First-principles data

ordered Mg0.375Cd0.625S0.75Se0.25 in Cm, #8, neutral S vacancy (V_S) (site 3 of 6), 32-atom supercell, referenced to the pure elements / LDA (remark: doubtful: it includes the strain energy of another functional's geometry) / formation energy 3.25 eV
Pb2Sn4Se5Te in P3m1, neutral Pb-on-Se antisite (site 2 of 5), 36-atom cell, from the pure elements / r²SCAN+SOC (remark: doubtful: it includes the strain energy of another functional's geometry) / formation energy 2.25 eV